r2SCAN+rVV10 run on single Cr atom on unsupported graphene with a six-carbon hole (one ring) functionalized with H, one per rim atom on all 6 rim atoms, where the atom settles on the sheet finished: net atomic charge of Cr from Bader analysis = 0.44 e, Hirshfeld spin moment of Cr = 5.12 μB, total spin moment of the cell = 6 μB, shortest Cr–C distance d_min = 2.40 Å
optB88-vdW//r2SCAN+rVV10 run on amorphous Ta2O5 with 4.7 OH per nm², reaction O-H* + MoO2Cl2 → O-MoO2Cl* + HCl at a full inhibitor layer of butanethiol (bound by BuSH + OH* → C4H9S* + H2O; 3.1 per nm²), 1.27 nm² cell (remark: not checked against measurements; one patch of a glass that a learned potential made; the slab has a lower form) finished: apparent activation energy relative to the separated reactants = -0.03 eV, activation barrier from the adsorbed state = 0.90 eV, change in transition-state energy due to the inhibitor (inhibited − uninhibited, most favorable site on each) = 1.23 eV, energy of the adsorbed products relative to the separated reactants = -0.48 eV, ΔE_rxn (separated reactants → separated products) = -0.12 eV
PBEsol (partly with r2SCAN force constants) + T-matrix and Boltzmann transport run on diamond-cubic Ge (Fd-3m), O on Ge's site, charge -1, 1 unpaired electron, O relaxed off the site, like an interstitial beside a vacancy, no free-carrier scattering, 1e20 defects/cm³ (remark: the same calculation in r2SCAN missed its lab check on dopants that give free carriers; leaves out scattering by the defect's spin or reorientation; from a small supercell, whose images affect the defect strongly; the host's gap nearly or wholly closes in this functional; rough, as an atom is too loosely held to be harmonic; the force constants are rough; sensitive to a small gap between the defect's levels) finished: phonon thermal conductivity at 200 K = 22.6 W m⁻¹ K⁻¹, phonon thermal conductivity at 400 K = 14.6 W m⁻¹ K⁻¹, phonon thermal conductivity at 600 K = 10.9 W m⁻¹ K⁻¹
r2SCAN on HSE06 geometries run on monoclinic HZO (#7), O_i defect, polar orthorhombic phase, Hf and Zr in alternate (001) planes, charge +1, spin 1/2, about C1 symmetry, nucleus: O with 1 O at 1.31 Å, 1 Hf at 2.14 Å and 1 Zr at 2.21 Å, part of the defect and with the most spin (remark: this charge is never the stable one) finished: net spin within the atom's Voronoi cell = 0.443 electrons
PBEsol on r2SCAN+rVV10 geometries run on free-standing rutile (P42/mnm) GeO2(110) slab with 4 cation layers, 2×1 supercell, 4 H2O adsorbed on each surface per 36 Å² cell (remark: the same calculation in r2SCAN+rVV10 missed its lab check) finished: surface formation energy (mean of both faces, relative to the crystal and free H2O at 0 K) = -0.9 J m⁻², adsorption energy per H2O relative to the bare film (negative if favorable) = -1.067 eV
ωB97M-V//ωB97X-D3(BJ) run on gaseous RuHF2, name: difluorohydridoruthenium finished: energy change on structural relaxation of the cation after vertical ionization = -0.31 eV, ΔE_relax (anion, neutral geometry → anion geometry) = -0.12 eV
ωB97M-V//ωB97X-D3(BJ) run on the gas-phase dissociative electron attachment e⁻ + MnF → Mn + F⁻ (remark: not checked against measurements) finished: Eth (thermochemical, 0 K) = 1.07 eV
r²SCAN run on cubic carbon (#227), uniaxial tension along [100] superimposed on a constant hydrostatic tensile stress of 2 GPa, other stress components relaxed, stress and strain relative to the hydrostatic state finished: transverse strain ε⊥ orthogonal to [010] and the load under an applied tensile strain of 30% = 1.6 %, transverse strain ε⊥ orthogonal to [010] and the load under an applied tensile strain of 32.5% = 2.1 %, transverse strain ε⊥ orthogonal to [010] and the load under an applied tensile strain of 35% = 2.6 %, transverse strain ε⊥ orthogonal to [010] and the load under an applied tensile strain of 37.5% = 3.1 %, transverse strain ε⊥ orthogonal to [010] and the load under an applied tensile strain of 40% = 3.7 %, transverse strain ε⊥ orthogonal to [010] and the load under an applied tensile strain of 42.5% = 4.2 %
PBEsol + Boltzmann transport with a constant relaxation time run on MgZn2-type ZrRu2, r2SCAN lattice parameters and atomic positions (remark: the same calculation in r2SCAN missed its lab check on Hall coefficients for a constant mean free path; the mean Hall coefficient's sign depends on the scattering that is assumed) finished: ordinary Hall coefficient for B ∥ a and ωcτ ≪ 1 at 295 K (RH < 0 for electrons) = 0.504 ×10⁻¹⁰ m³/C, ordinary weak-field Hall coefficient at 295 K with the field along the c axis (negative for electron-like carriers) = -2.02 ×10⁻¹⁰ m³/C, ordinary ⟨RH⟩ (295 K, B → 0, orientation average) = -0.336 ×10⁻¹⁰ m³/C
rev-vdW-DF2 run on β-Si3N4(0001) with 6.0 NH2/nm² and 6.0 NH/nm², band of the symmetric N-H stretch of NH2 bonded to Si (2 modes per cell) at the reacting site after the step N-H* + Hf(NMe2)4 → N-Hf(NMe2)3* + HNMe2, supercell cross-section 1.5 nm² (remark: not checked against measurements; the product may have lower forms) finished: integrated IR absorption intensity per cell, polarised along the surface normal = 9.0 km/mol
r2SCAN + a wind-force scattering model run on cubic aluminum (#225), impurity-diffusion jump of one niobium atom into a neighboring aluminum vacancy, d = 2.83 Å, Δ(x, y, z) = (0, 0.5, 0.5) in fractional coordinates (remark: this method missed its lab check) finished: K (= Z*w·ρ, j ∥ jump direction, negative along the electron flow) = -1220 μΩ·cm
HSE06 on r2SCAN geometries run on amorphous Ga-Zn oxide (Ga:Zn = 5:1), H atom (neighbours Ga at 1.59 Å (which has 3 O), Ga at 1.98 Å (3 O); nearest O at 2.44 and 2.67 Å) at an O vacancy holding one H (charge 0; as H on metal; the missing O was bonded to 3 Ga and 1 Zn; nearest metals Ga at 1.6 Å, Ga at 1.9 Å, Ga at 2.3 Å, Zn at 2.7 Å and Ga at 3.4 Å) (remark: not checked against measurements; a learned potential made the glass; this form is never the stable one in HSE06) finished: isotropic ¹H HFCC = 68.6 MHz, ¹H HFCC (smallest-magnitude principal component) = 58.9 MHz, intermediate-magnitude principal value of the ¹H hyperfine tensor = 60.4 MHz, ¹H A-tensor principal value (largest by absolute value) = 86.4 MHz
r2SCAN + Landauer transport run on S at the Σ17 (410)[001] symmetric tilt grain boundary in fcc Cu, substitutional at Cu site, 3.79 solute atoms/nm² (remark: this method missed its lab check on pure metals' clean boundaries; may not be converged) finished: increase in resistance-area product over the clean boundary = 0.515 fΩ m², areal resistance = 0.644 fΩ m², mean electron reflection probability = 42.3 %, ballistic Landauer conductance per unit area = 0.6560 ×10¹⁵ S/m²
rev-vdW-DF2 run on H adatom on Mo(321) already carrying 9.0 C atoms/nm², cell cross-section 1.11 nm^2 (remark: the surface itself rearranges; the search may have missed a lower arrangement of the layer; may include a further rebuilding of the surface) finished: q_Bader(ads) = -0.41 e, ΔWF on adsorption = 0.05 eV, top harmonic vibrational frequency of the adsorbed species = 1269 cm-1
HISS run on an O vacancy near the interface of orthorhombic Hf0.5Zr0.5O2(100) on amorphous SiO2, 3.0 Å into the orthorhombic Hf0.5Zr0.5O2 from interface 1, total charge +1, reaction: H in the O vacancy → the vacancy + H on a nearby anion (remark: one path at one site in one model; not checked against measurements) finished: forward energy barrier = 3.10 eV, reverse activation energy = 1.23 eV, reaction energy, ΔE = 1.87 eV
r2SCAN-D4//ωB97X-D3(BJ) run on gaseous Mn(EtCp), name: (ethylcyclopentadienyl)manganese (remark: not checked against measurements) finished: vertical electron affinity = 0.28 eV, electron affinity E(optimized neutral) − E(optimized anion) = 0.33 eV, anion vertical electron detachment energy (VEDE) = 0.91 eV